DFT results

Calculations on orthorhombic Ga₃NAsSb(100) [Imm2] (3.7 Å film) with LDA yield a work function of 4.65 eV.